First-principles data

GGA-PBEsol run on α-cristobalite SiO2(101) surface with 4.9 single silanol groups per nm², band of the Zn-C stretch of CH2 bonded to C and Zn (mixed with the bend of OH bonded to Hf and Si; one mode per cell) at the reacting site after the step Hf-O-H* + ZnEt2 → Hf-O-ZnEt* + C2H6 (earlier: HfCl4 binds at O-H and loses Cl as HCl, then H2O replaces the grafted group's Cl with OH, releasing HCl (three times)), 1.6 nm² per periodic cell (remark: another conformer than in r2SCAN+rVV10; the product may have lower forms) finished: mean bond distance of the stretching bonds = 1.912 Å